With PBEsol+DMFT, we obtain for ordered Ba0.5Sr0.5LaVO4 (space group Amm2, orthorhombic) a largest lasting moment of a d shell in the paramagnet of 1.880 μB and a largest instantaneous moment of a d shell of 2.133 μB.